First-principles data

Crystal  Case  Functional  Remark  A$_{iso}$(69Ga) of the atom with the highest spin population, q = +1 [MHz]
As vacancy with added F near the Al$_2$O$_3$/As-terminated GaAs(001) interface  0.7 Å into the GaAs from interface 1, the upper As-terminated (001) face of GaAs against Al2O3  HSE06  one site in one model; its depth differs with its charge; this method missed its lab check  1463.4